First-principles data

| compound | space group | system | method | remark | result |
|---|---|---|---|---|---|
| orthorhombic hafnia | Pca2₁, #29 | N replacing O neighboring interstitial H (N_O–Hᵢ), charge +2, at a 3-fold site of O, C1 symmetry, local vibrational mode: the 3rd highest of 4, a bend or wag of H across its bond to N | r2SCAN | - | fractional contribution of the defect's hydrogen atom to the kinetic energy of the mode 0.72; fractional contribution of the defect's nitrogen atom to the kinetic energy of the mode 0.22; modal KE fraction (O neighbour, 1.50 Å from defect N) 0.03 |
| (0001) face of alpha-quartz SiO₂ bearing 9.7 fluorine atoms per square nanometer | - | etch step (*O)2SiF2 + HF(g) + NH3(g) → (*O)SiF3 + *OH + NH3(g) (HF breaking the Si-O back bond, with NH3 as the proton's relay), periodic slab with a lateral area of 1.44 nm² | HSE06-D3(BJ)//r²SCAN+rVV10 with a ωB97M-V cluster correction | r2SCAN+rVV10 missed its lab check on barriers; a barrierless path may exist; a higher saddle may lie on the way; the saddle covers only a later part of the step; the saddle covers only part of the step | Ea,rev (from adsorbed products) 0.14 eV |